Calculated properties

TaNiPtCu in I-4m2, No. 119 / DFT-r2SCAN / avg. Im ε_inter for λ from 800 to 2500 nm: 34
MgTi8O16 in P1, No. 1 / r²SCAN+U / avg. Bader charge (Mg): 1.74 e / avg. Bader charge (Ti): 2.31 e / avg. Bader charge (O): -1.27 e
Bi5Os2O12 in C2/m, No. 12 / DFT-r2SCAN / calculated direct gap Eg^dir: 0.26 eV / calculated band gap including spin-orbit coupling: 0.07 eV
SrAu2Si2 in I4/mmm, No. 139 / DFT-r2SCAN / D(EF): 0.30 per eV per atom
CsYCdTe3 in Cmcm / r²SCAN+rVV10 / cell volume per atom: 36.9 Å^3/atom
Sr2Ag in I4/mcm, No. 140 / DFT-r2SCAN / volume-specific absorption cross-section σ_abs/V of a small sphere in H₂O (400–700 nm): 57 μm²/μm³ / volume-specific absorption cross-section σ_abs/V of a small sphere in H₂O (700–1350 nm): 6.1 μm²/μm³
YZrRu2 in P4/mmm / DFT-r2SCAN / Y 4d orbital occupancy per atom: 2.1 / Y 4d-band center vs. EF (occupied states): -1.97 eV / Zr 4d orbital occupancy per atom: 2.9 / Zr 4d-band center vs. EF (occupied states): -2.39 eV / Ru 4d orbital occupancy per atom: 7.4 / Ru 4d-band center vs. EF (occupied states): -1.90 eV
Ti2Mn3Si in P63/mmc, No. 194 / DFT-r2SCAN / logarithmic derivative of the magnetic moment with respect to volume: 3.10 / bulk modulus (K): 107 GPa
Ni4Cu2Al in P21/m, No. 11 / DFT-r2SCAN / Drude plasma frequency: 3.07 eV / r.m.s. Fermi speed: 2.25 ×10⁵ m/s / product of resistivity and mean free path: 13.6 ×10⁻¹⁶ Ω m² / lowest Drude plasma frequency: 2.95 eV / ωp,max: 3.25 eV / resistivity–mean free path product along the best axis: 12.1 ×10⁻¹⁶ Ω m²
ordered TaGa1.5Al1.5 in P-4m2, No. 115 / DFT-r2SCAN / Drude plasma frequency: 1.88 eV / r.m.s. Fermi speed: 3.88 ×10⁵ m/s / product of resistivity and mean free path: 62.8 ×10⁻¹⁶ Ω m² / lowest Drude plasma frequency: 1.62 eV / ωp,max: 2.00 eV / resistivity–mean free path product along the best axis: 58.2 ×10⁻¹⁶ Ω m²
Ca2Ni6SiP in R-3m, No. 166 / DFT-r2SCAN / electric field gradient Vzz at Ca: -1.81 ×10²¹ V/m² / quadrupole asymmetry parameter for calcium: 0.00 / modulus of the calcium nuclear quadrupole coupling e²Qq/h: 1.78 MHz / Ca NQR frequency ν_NQR (highest line): 0.382 MHz / electric field gradient Vzz at Ni: -2.13 ×10²¹ V/m² / quadrupole asymmetry parameter for nickel: 0.97
Nb5VRh2 in P-4m2, No. 115 / DFT-r2SCAN / reflectance at 450 nm: 65 % / reflectance at 550 nm: 67 % / reflectance at 633 nm: 66 % / reflectance at 650 nm: 66 %
BaUNbO6 in P-31c, No. 163 / r²SCAN+U / U atomic magnetic moment μ(U): 0.90 μB
K2NiMo2O8 in Cmce, No. 64 / r²SCAN+U / K 3p orbital occupancy per atom: 6.0 / band center ε_3p − E_VBM of occupied K states: -11.49 eV / Ni 3d orbital occupancy per atom: 8.1 / band center ε_3d − E_VBM of occupied Ni states: -2.06 eV / Mo 4d orbital occupancy per atom: 3.4 / band center ε_4d − E_VBM of occupied Mo states: -3.77 eV
LiErGe in P-62m / DFT-r2SCAN / Er 5d orbital occupancy per atom: 2.0 / Er 5d-band center vs. EF (occupied states): -2.19 eV / Ge 4s orbital occupancy per atom: 1.4 / Ge 4s-band center vs. EF (occupied states): -8.16 eV / Ge 4p orbital occupancy per atom: 3.5 / Ge 4p-band center vs. EF (occupied states): -1.84 eV
La2Ru3Ge5 in Ibam / DFT-r2SCAN / ħω_p (intraband, unscreened): 1.58 eV / lowest bare plasma energy over all polarisations: 1.07 eV / position of the lowest plasmon resonance: 16.07 eV / αs (opaque sample): 50 % / light transmittance τv of a 10 nm layer: 27 % / width of the hyperbolic region: 0.00 eV